First-principles data

compound, space group, theory, theoretical band gap [eV]
NbTaO5, P21/m, HSE06 hybrid DFT, 3.6